DFT results

We ran r2SCANh on olivine-type BeAl2O4 and found that its G_iso is 168 GPa, its E_iso is 409 GPa, its isotropic Poisson's ratio is 0.219, its C11 is 457 GPa, its C12 is 129 GPa and its C13 is 113 GPa. In the lab, BeAl2O4 (Pnma) shows a shear modulus of 158.58 GPa (olivine, 298 K, Hill average from single-crystal constants, ultrasonic pulse), a Young's modulus of 446 GPa and a Poisson's ratio of 0.3.

When triclinic CuWO4 is calculated with r²SCAN, the G_iso is 57.5 GPa, the isotropic Poisson's ratio is 0.291, the C11 is 193 GPa, the C12 is 111 GPa, the C44 is 77.6 GPa and the C66 is 76.6 GPa.